Computed values

In₃NAsSb (Imm2), carbon-for-nitrogen substitution, 1/5 substitution
functional: r2SCAN meta-GGA
average DOS within approximately ±0.4 eV of the Fermi level: 0.199 states/eV per atom

AlB2-type ScB₂, antimony-for-scandium substitution, 1/8 substitution
functional: SCAN+rVV10
average DOS within approximately ±0.4 eV of the Fermi level: 0.285 states/eV per atom